DFT results

When a Cl atom (bonded to Cl, and to Hf of the surface) of intact adsorbed Cl2 on hydroxylated monoclinic HfO₂(1̄11) surface (2.3 terminal OH/nm², 2.3 bridging OH/nm²) (at a coverage of 0.76/nm²) is calculated with HSE06 ΔSCF on r²SCAN+rVV10 geometries (remark: its lab check passed, but had no case like this; less sure, as electrons probably drifted into a level that the hole pulls down), the Cl 2p3/2 core-level binding energy (CLBE, from the surface's pre-adsorption vacuum level, aligned to one measured peak) is 205.82 eV.
We ran PBEsol ΔSCF on r²SCAN+rVV10 geometries on a Cl atom (bonded to Hf; accepting an H bond from O; one of 4 alike) of intact adsorbed HfCl4 on hydroxylated α-Al₂O₃(0001) termination with 15.3 μ-OH/nm² (at a coverage of 0.73/nm²) (remark: its lab check passed, but had no case like this) and found that its Cl 2p3/2 core-level binding energy (CLBE, from the surface's pre-adsorption vacuum level, aligned to one measured peak) is 202.20 eV.
We ran HSE06 ΔSCF on r²SCAN+rVV10 geometries on a Cl atom (bonded to Si; accepting an H bond from N; Cl-Si 2.21 Å) of intact adsorbed SiHCl3 on a-Si₃N₄ with 4.3 NH₂ sites and 4.3 NH sites per nm² of surface (at a coverage of 0.86/nm²) (remark: its lab check passed, but had no case like this; one small patch, and a learned potential made the glass; the surface is metastable, as it has a lower form) and found that its Cl 2p3/2 core-level binding energy (CLBE, from the surface's pre-adsorption vacuum level, aligned to one measured peak) is 202.72 eV.
We ran PBEsol ΔSCF on r²SCAN+rVV10 geometries on a Cl atom (bonded to 3 Cu of the surface; one of 3 alike) of reacted SbCl3 (split into Sb (on Cu) and 3 × Cl (on Cu)) on bare Cu(111) (coverage 1.14 per nm²) (remark: its lab check passed, but had no case like this; other products may be lower) and found that its Cl 2p3/2 binding energy (referenced to the Fermi level, calibrated to one measured line) is 198.41 eV.
When a Cl atom (bonded to Hf; accepting an H bond from O; Cl-Hf 2.41 Å; one of 2 alike) of intact adsorbed HfCl4 on α-cristobalite SiO₂(101) with 4.9 Q³ silanols/nm² (at a coverage of 0.61/nm²) is calculated with HSE06 ΔSCF on r²SCAN+rVV10 geometries (remark: its lab check passed, but had no case like this), the Cl 2p3/2 core-level binding energy (CLBE, from the surface's pre-adsorption vacuum level, aligned to one measured peak) is 204.42 eV.
We ran r²SCAN ΔSCF on r²SCAN+rVV10 geometries on a Cl atom (in BCl2; bonded to B, and to Ni of the surface) of reacted BCl3 (split into BCl2 (on Ni and Si) and Cl (on Si)) on bare NiSi(010), in the setting Pnma, whose b is the shortest axis (coverage 0.89 per nm²) (remark: its lab check passed, but had no case like this; the thin slab distorts; the surface is metastable, as it has a lower form; other products may be lower) and found that its Cl 2p3/2 binding energy (referenced to the Fermi level, calibrated to one measured line) is 198.61 eV.
When a Cl atom (bonded to Al and 2 Ru of the surface) of reacted SiCl2 (split into ClSi (on Al and Ru) and Cl (on Al and Ru)) on clean (110)-oriented RuAl surface (at a coverage of 1.00/nm²) is calculated with PBEsol ΔSCF on r²SCAN+rVV10 geometries (remark: its lab check passed, but had no case like this; other products may be lower), the Cl 2p3/2 binding energy (referenced to the Fermi level, calibrated to one measured line) is 198.95 eV.
When a Cl atom (bonded to Al, and to Al of the surface; one of 2 alike) of intact adsorbed AlCl3 on pristine aluminum (111) substrate (at a coverage of 0.91/nm²) is calculated with r²SCAN ΔSCF on r²SCAN+rVV10 geometries (remark: its lab check passed, but had no case like this), the Cl 2p3/2 binding energy (referenced to the Fermi level, calibrated to one measured line) is 199.23 eV.
We ran PBEsol ΔSCF on r²SCAN+rVV10 geometries on a Cl atom (bonded to Si; one of 2 alike) of intact adsorbed SiCl2 on clean (110)-oriented NiAl surface (at a coverage of 1.08/nm²) (remark: its lab check passed, but had no case like this) and found that its Cl 2p3/2 binding energy (referenced to the Fermi level, calibrated to one measured line) is 198.95 eV.
When a Cl atom (bonded to Ta, and to Ti of the surface; one of 4 alike) of intact adsorbed TaCl5 on bare (001) surface of C54-TiSi₂ (at a coverage of 0.64/nm²) is calculated with PBEsol ΔSCF on r²SCAN+rVV10 geometries (remark: its lab check passed, but had no case like this; the thin slab distorts; the surface is metastable, as it has a lower form; at best metastable, as a reacted form is lower), the Cl 2p3/2 binding energy (referenced to the Fermi level, calibrated to one measured line) is 198.70 eV.
We ran PBEsol ΔSCF on r²SCAN+rVV10 geometries on a Cl atom (in BCl2; bonded to B; one of 2 alike) of reacted BCl3 (split into BCl2F (with F from the slab, with no bond to the surface) and Cl (on Si)) on F-terminated Si(100)-(2×1) (one F per dimer atom) (at a coverage of 0.85/nm²) (remark: its lab check passed, but had no case like this; other products may be lower) and found that its Cl 2p3/2 core-level binding energy (CLBE, from the surface's pre-adsorption vacuum level, aligned to one measured peak) is 206.04 eV.
When a Cl atom (bonded to 3 Pt of the surface; one of 2 alike) of the adsorbed product of the step MoO2Cl* → MoO2* + Cl* (earlier: MoO2Cl2 dissociates at its bond to Cl) on pristine platinum (111) substrate (at a coverage of 0.94/nm²) is calculated with r²SCAN ΔSCF on r²SCAN+rVV10 geometries (remark: its lab check passed, but had no case like this; the program warned about the relaxation's electronic state; the product may have lower forms), the Cl 2p3/2 binding energy (referenced to the Fermi level, calibrated to one measured line) is 198.32 eV.
When a Cl atom (bonded to Si; Cl-Si 2.15 Å) of intact adsorbed SiHCl3 on a-InGaZnO₄ (6.9 OH/nm²) (at a coverage of 0.86/nm²) is calculated with r²SCAN ΔSCF on r²SCAN+rVV10 geometries (remark: its lab check passed, but had no case like this; one small patch, and a learned potential made the glass; the surface is metastable, as it has a lower form; at best metastable, as a reacted form is lower; a bond of the surface opens), the Cl 2p3/2 core-level binding energy (CLBE, from the surface's pre-adsorption vacuum level, aligned to one measured peak) is 203.51 eV.
We ran PBEsol ΔSCF on r²SCAN+rVV10 geometries on a Cl atom (in Cl3Si; bonded to Si, and to Ir of the surface) of reacted SiCl4 (split into Cl3Si (on Ir and O) and Cl (on Ir)) on Ir(111), with a quarter layer of O in fcc hollows (2×2) (coverage 0.98 per nm²) (remark: its lab check passed, but had no case like this; other products may be lower) and found that its Cl 2p3/2 binding energy (referenced to the Fermi level, calibrated to one measured line) is 199.37 eV.
When a Cl atom (bonded to Ga of the surface) of reacted SiH2Cl2 (split into ClH2Si (on Ga and N) and Cl (on Ga)) on clean (101̄0)-oriented GaN surface (at a coverage of 1.01/nm²) is calculated with r²SCAN ΔSCF on r²SCAN+rVV10 geometries (remark: its lab check passed, but had no case like this; other products may be lower), the Cl 2p3/2 core-level binding energy (CLBE, from the surface's pre-adsorption vacuum level, aligned to one measured peak) is 203.74 eV.
When a Cl atom (in Cl2Si; bonded to Si, and to Co of the surface) of reacted Si2Cl6 (split into Cl3Si2 (on Co) and 3 × Cl (on Co)) on pristine cobalt (0001) substrate (at a coverage of 1.19/nm²) is calculated with RPBE ΔSCF on r²SCAN+rVV10 geometries (remark: its lab check passed, but had no case like this; other products may be lower), the Cl 2p3/2 binding energy (referenced to the Fermi level, calibrated to one measured line) is 198.92 eV.
We ran PBEsol ΔSCF on r²SCAN+rVV10 geometries on a Cl atom (in Cl4Mo; bonded to Mo, and to 2 Ru of the surface; one of 2 alike) of the adsorbed product of the step MoCl5 → MoCl4* + Cl* on pristine ruthenium (0001) substrate (at a coverage of 0.99/nm²) (remark: its lab check passed, but had no case like this; the product may have lower forms) and found that its Cl 2p3/2 binding energy (referenced to the Fermi level, calibrated to one measured line) is 199.11 eV.
When a Cl atom (bonded to Al, and to Rh of the surface) of intact adsorbed AlMeCl2 on pristine rhodium (111) substrate (at a coverage of 1.01/nm²) is calculated with PBEsol ΔSCF on r²SCAN+rVV10 geometries (remark: its lab check passed, but had no case like this), the Cl 2p3/2 binding energy (referenced to the Fermi level, calibrated to one measured line) is 198.56 eV.
When a Cl atom (bonded to Ti; accepting an H bond from O; one of 4 alike) of intact adsorbed TiCl4 on hydroxylated MgO(111), with 13.1 bridging OH per nm² (coverage 1.09 per nm²) is calculated with r²SCAN ΔSCF on r²SCAN+rVV10 geometries (remark: its lab check passed, but had no case like this; a bond of the surface opens), the Cl 2p3/2 core-level binding energy (CLBE, from the surface's pre-adsorption vacuum level, aligned to one measured peak) is 201.00 eV.
We ran RPBE ΔSCF on r²SCAN+rVV10 geometries on a Cl atom (bonded to Hf; one of 2 alike) of intact adsorbed HfCl4 on bare CoSi2(111), ending in a Si-Co-Si trilayer (coverage 0.91 per nm²) (remark: its lab check passed, but had no case like this; at best metastable, as a reacted form is lower) and found that its Cl 2p3/2 binding energy (referenced to the Fermi level, calibrated to one measured line) is 198.30 eV.
When a Cl atom (bonded to 3 Mo of the surface) of reacted AlMe2Cl (split into C2H6Al (on Mo) and Cl (on Mo)) on bare Mo(110) (coverage 0.89 per nm²) is calculated with PBEsol ΔSCF on r²SCAN+rVV10 geometries (remark: its lab check passed, but had no case like this; other products may be lower), the Cl 2p3/2 binding energy (referenced to the Fermi level, calibrated to one measured line) is 199.50 eV.
When a Cl atom (in ClH2Si; bonded to Si, and to Ta of the surface) of reacted SiH2Cl2 (split into ClH2Si (on Ta) and Cl (on Ta)) on bare cubic TaN(100), distorted (coverage 0.65 per nm²) is calculated with PBEsol ΔSCF on r²SCAN+rVV10 geometries (remark: its lab check passed, but had no case like this; the thin slab distorts; the surface is metastable, as it has a lower form; the slab is probably too thin, so it may be 0.4 eV off; other products may be lower), the Cl 2p3/2 binding energy (referenced to the Fermi level, calibrated to one measured line) is 199.99 eV.
We ran r²SCAN ΔSCF on r²SCAN+rVV10 geometries on a Cl atom (bonded to 3 W of the surface; one of 2 alike) of the adsorbed product of the step MoO2Cl* → MoO2* + Cl* (earlier: MoO2Cl2 dissociates at its bond to Cl) on bare W(110) (coverage 0.88 per nm²) (remark: its lab check passed, but had no case like this; the product may have lower forms) and found that its Cl 2p3/2 binding energy (referenced to the Fermi level, calibrated to one measured line) is 199.63 eV.
When a Cl atom (bonded to Al; accepting an H bond from O; one of 3 alike) of intact adsorbed AlCl3 on 4H-SiC(0001) surface with one OH bonded to each topmost Si atom (at a coverage of 1.02/nm²) is calculated with r²SCAN ΔSCF on r²SCAN+rVV10 geometries (remark: its lab check passed, but had no case like this; an idealized termination), the Cl 2p3/2 core-level binding energy (CLBE, from the surface's pre-adsorption vacuum level, aligned to one measured peak) is 202.81 eV.
When a Cl atom (bonded to Ti of the surface) of reacted ClF3 (split into Cl (on Ti), 2 × F (on Ti) and HF (with H from the slab, with no bond to the surface)) on TiN(111), with a full layer of O in the places of the next N, and H on one O in three (coverage 1.08 per nm²) is calculated with PBEsol ΔSCF on r²SCAN+rVV10 geometries (remark: its lab check passed, but had no case like this; an idealized termination; other products may be lower), the Cl 2p3/2 binding energy (referenced to the Fermi level, calibrated to one measured line) is 197.83 eV.